Simulation summary

formula & symmetry & case & theory & remark & result \\
\hline
Cl substituting for Al at the coincidence interface of NiAl(110) with bcc Ta(110) & - & areal solute density 1/0.70 nm⁻², commensurate 2:3 surface cells, θ = 0°, ε(Ta) = 0.1%, 0.1% & GGA-PBEsol & the same calculation in r2SCAN missed its lab check; an idealized interface, with no sites tried inside the Ta; the conductor would break within itself first & Rice-Wang ΔW$_{sep}$ per solute, solute retained on the cleaved NiAl surface (< 0 embrittling) -1.64 eV \\
hexagonal silicon carbide & #186 & 4H, (11$\bar{2}$2)[$\bar{1}$$\bar{1}$23] shear, all other stress components relaxed & r²SCAN & - & length of the most stretched Si–C bond at 17.5% shear strain 1.938 Å; length of the most stretched Si–C bond at 21% shear strain 1.954 Å; length of the most stretched Si–C bond at 24.5% shear strain 1.971 Å; length of the most stretched Si–C bond at 28% shear strain 1.989 Å; length of the most stretched Si–C bond at 31.5% shear strain 2.006 Å; length of the most stretched Si–C bond at 33.2% shear strain 2.009 Å \\
α-Al2O3 & R-3c & interstitial H, net spin 0 μB at charge +1 and 1 μB at charge 0 & r²SCAN & one charge is never the lowest (negative U); one vibration describes it poorly; such values missed their lab check & HR factor, q = +1, starting at the q = 0 geometry 25; effective phonon frequency ħΩ for charge state +1 in the +1/0 configuration coordinate diagram 160 meV; effective phonon frequency ħΩ for charge state 0 in the +1/0 configuration coordinate diagram 73 meV \\
gaseous Mo(OAc)2⁻ & - & sextet, anion of: bis(acetato)molybdenum & PBE0-D3(BJ)//ωB97X-D3(BJ) & a ground state's spin is unsure & electronic energy difference E(quartet) − E(sextet) 0.15 eV \\
amorphous 3:1:1 indium-gallium-zinc oxide & - & Zn atom (bonded to 4 O at 1.92 to 2.21 Å), defect-free, melt-quenched sample 2 & r²SCAN & such values missed their lab check; a learned potential made the glass & ⁶⁷Zn NQCC (C_Q) 24.5 MHz; asymmetry parameter η of the electric field gradient tensor 0.68 \\
Si(100)-2×1 with the dangling bond of every dimer atom saturated by one H & - & etch step (*Si)2SiBr2 + HBr(g) → (*Si)SiBr3 + *SiH (HBr breaking the Si-Si back bond; once the site has reacted with 1 HBr), 1.18 nm² surface cell & transition-state theory on RPBE//r2SCAN+rVV10 & r2SCAN+rVV10 missed its lab check on barriers & common logarithm of the rate in s⁻¹ per empty site for crossing the barrier from the gas at 1 Torr and 25 °C -26.7; common logarithm of the rate in s⁻¹ per empty site for crossing the barrier from the gas at 1 Torr and 250 °C -14.0; common logarithm of the rate in s⁻¹ per empty site for crossing the barrier from the gas at 1 Torr and 600 °C -7.1 \\
buckled-dimer p(2×2) phase of the clean Si$_{0.5}$Ge$_{0.5}$ (100) face & - & reaction SiH4 → SiH3* + H*, 1.22 nm² periodic slab, gas held at 10 Pa & transition-state theory on HSE06-D3(BJ)//r2SCAN+rVV10 & r2SCAN+rVV10 missed its lab check on sticking probabilities; a lower path may exist; one random arrangement of the alloy & activation energy for reaction out of the adsorbed state from the Arrhenius equation at 250 °C 0.46 eV; lg(k/s⁻¹) for the reaction starting from the adsorbed state, 250 °C 7.7; base-10 logarithm of the reverse rate coefficient in s⁻¹ at 250 °C -5.6; log10 of the reactive sticking coefficient at 250 °C -2.6 \\
non-crystalline SiO$_2$ with 4.1 surface OH groups per square nanometer & - & reaction O-[C3H9Si]* + MoCp2H2 → O-MoH(C5H5)2* + [C3H9Si]H (MoCp2H2 = bis(cyclopentadienyl)dihydridomolybdenum) at a full inhibitor layer of (dimethylamino)trimethylsilane (bound by SiMe3(NMe2) + H* → SiC3H9* + C2H7N; 2.8 per nm²), 1.45 nm² periodic slab, gas held at 10 Pa & transition-state theory on rev-vdW-DF2//r2SCAN+rVV10 & not checked against measurements; a spectator ligand has slipped on or left its metal; one patch of a glass that a learned potential made; the slab has a lower form; with estimated vibrations & log10(r$_{net}$ / s⁻¹) per site at 150 °C, competing reactions neglected -37.4; log10(r$_{net}$ / s⁻¹) per site at 250 °C, competing reactions neglected -30.3; log10(r$_{net}$ / s⁻¹) per site at 350 °C, competing reactions neglected -25.5 \\
amorphous InGaZnO$_4$ generated with a cooling rate of 270 K/ps & - & In atom (bonded to 5 O; 3.94 Å from the defect) at an O vacancy holding two H (charge 0; as two H on metals; the missing O was bonded to 2 In and 2 Zn; nearest metals Zn at 1.8 Å, Zn at 2.0 Å, In at 2.2 Å, Ga at 3.4 Å and Ga at 3.5 Å) & r²SCAN & not checked against measurements; a learned potential made the glass; includes a lasting rearrangement of the glass; with the core hole its sign may differ & initial-state ΔBE(In 1s) vs. the In mean in the defect-free film -0.02 eV; In 1s binding energy shift in the initial-state approximation, relative to the same atom without the defect -0.43 eV \\
Y-substituted wurtzite GaN (16.7% cation-site substitution) & - & (0001) layer biaxially strained by +3%, one quasi-random Ga$_{40}$Y$_8$N$_{48}$ structure, one polar domain & DFT-LDA & not checked against measurements & second-order elastic constant C11 257 GPa; second-order elastic constant C12 106 GPa; second-order elastic constant C13 102 GPa; second-order elastic constant C33 246 GPa; second-order elastic constant C44 85 GPa \\
pair of neutral Al and Br atoms in vacuum & - & lowest-lying state found, measured from the free-atom dissociation limit & scalar-relativistic r2SCAN & not checked against measurements & interaction energy at a separation of 0.2 Å 8659.7 eV; interaction energy at a separation of 0.25 Å 5418.0 eV; interaction energy at a separation of 0.3 Å 3533.0 eV; interaction energy at a separation of 0.35 Å 2398.2 eV; interaction energy at a separation of 0.4 Å 1696.3 eV; interaction energy at a separation of 0.45 Å 1245.2 eV \\
amorphous In-Ga-Zn oxide (In:Ga:Zn = 3:2:1) & - & In atom (bonded to 6 O at 2.00 to 2.41 Å), defect-free, quenched sample 1 & r²SCAN & such values missed their lab check, which had only other elements; a learned potential made the glass; the sign means little, as η is near 1 & ¹¹⁵In quadrupole coupling C_Q (eQV_zz/h) 161 MHz; asymmetry parameter η of the electric field gradient tensor 0.95 \\
clean Cu(100) single-crystal surface & - & ordered monolayer of the sulfonic acid C12H26O3S (R-SO3H → RSO3* + ½ H2, R = dodecyl), 3.94 molecules/nm², 1 per cell & optB88-vdW on rev-vdW-DF2 geometries & this kind of calculation missed its lab check; such changes were mostly too negative; noisy by about 0.05 eV & ΔΦ -1.88 eV \\
Cl atom adsorbed on the Rh(111) surface & - & - & r2SCAN+rVV10//rev-vdW-DF2 & the same calculation in rev-vdW-DF2 missed its lab check on binding energies; the slab's lower magnetic state isn't used & adsorption Gibbs free energy ΔG$_{ads}$(T, p) at T = 200 °C and p = 10 Pa, harmonic approximation -2.80 eV; adsorption Gibbs free energy ΔG$_{ads}$(T, p) at T = 300 °C and p = 10 Pa, harmonic approximation -2.59 eV; adsorption Gibbs free energy ΔG$_{ads}$(T, p) at T = 400 °C and p = 10 Pa, harmonic approximation -2.38 eV \\
amorphous silicon nitride with 20 at.% incorporated H (SiN:H, simulated as Si$_{44}$N$_{62}$H$_{26}$) & - & reaction Si-H + CH3OH → Si-OCH3 + H2 of one molecule with one Si-H bond, single site chosen for low TS energy, bond length: 1.48 Å, attacked Si coordination: 1 H + 3 N, leaving H coordination: 1 Si & r2SCAN+rVV10 & this method missed its lab check on reaction energies; the glass is a bond-switching model & ΔG$_{rxn}$ (25 °C, gas-phase byproduct, each gas at 1 bar) -1.44 eV; ΔG$_{rxn}$ (400 °C, gas-phase byproduct, each gas at 1 bar) -1.30 eV; ΔG$_{rxn}$ (900 °C, gas-phase byproduct, each gas at 1 bar) -1.16 eV \\
layered hexagonal Al$_{0.75}$Sc$_{0.25}$N doped with 8.33 cat% Y, held flat & - & lattice-matched in plane to wurtzite (0001), biaxially strained by +1%, one SQS supercell (Al$_{32}$Sc$_{12}$Y$_4$N$_{48}$) & r2SCAN+rVV10 & - & CN_eff(Al) 3.7; mean bond length of aluminum atoms 1.886 Å; CN_eff(Y) 4.6; mean bond length of yttrium atoms 2.174 Å; CN_eff(Sc) 4.4; mean bond length of scandium atoms 2.063 Å \\